{"formula": "trigonal lanthanum lutetium oxide", "sg": "P3m1", "case": "-0.8% biaxial strain in the (11-20) plane", "xc": "DFT (r2SCAN)", "electron effective mass [m₀]": 1.16}
{"formula": "monoclinic AuSb3O6", "sg": "P2/m", "xc": "WC", "remark": "doubtful", "hole effective mass (harmonic mean over directions) [m₀]": 2.509}
{"formula": "rhombohedral Sn5S2Se2Te", "sg": "R3m", "xc": "mTASK", "remark": "doubtful", "hole effective mass (harmonic mean over directions) [m₀]": 0.105}
{"formula": "monoclinic Ag2HgSnS2Se2", "sg": "C2", "xc": "DFT (r2SCAN)", "strong-absorption onset (α = 10 μm⁻¹) [eV]": 1.569, "reflectivity at 589 nm [%]": 26.05, "real refractive index (589 nm)": 2.807, "k (589 nm)": 0.831, "real refractive index (193 nm)": 2.106, "k (193 nm)": 1.614}
{"formula": "monoclinic BaSnCuSe3", "sg": "P21/m", "case": "+1% biaxial strain in the (010) plane", "xc": "hybrid DFT (HSE06)", "N(E) within ~0.4 eV of E_F [states/eV per atom]": 0.365}
{"formula": "rhombohedral K4PtP2", "sg": "R-3m", "xc": "hybrid DFT (HSE06)", "calculated band gap E_g [eV]": 0.00}
{"formula": "tetragonal Pd2B", "sg": "I4/mcm", "xc": "PBEsol+DMFT", "largest long-lived d-shell local moment in the paramagnetic state [μB]": 0.012, "max. instantaneous d moment [μB]": 0.811, "quasiparticle mass enhancement": 1.041}
{"formula": "monoclinic lutetium niobate", "sg": "P2/c", "xc": "hybrid DFT (HSE06)", "calculated E_g^dir [eV]": 5.224}